- rhodium silicide, (010) thin film, film thickness ~9 Å: GGA-PBEsol density of states within about 0.2 eV of the Fermi level 0.307 states/eV per atom